Computed values

layered LiCrO2 (R-3m), spins alternating (0001) planes by PBE0 → calculated bandgap 5.3 eV
C6H2Cl2O4 (P21/c), at 6 GPa by HSE06+D3(BJ) → calculated bandgap 1.7 eV